At the rev-vdW-DF2 level, the Si3H8* → SiH3SiH2SiH2* + H* step on CoSi2(111) with Si termination and 3.4 EtCp per nm² preadsorbed (surface cell area 1.49 nm²) (remark: this method missed its lab check on clean surfaces' barriers; the layer has a lower arrangement that the search missed; the barrier may be too high, as the path starts above the reactants' lowest state; the clean surface's cell may differ in width; the clean surface's value is doubtful) shows an energy of the transition state less that on the clean surface, both relative to the gas of 1.67 eV.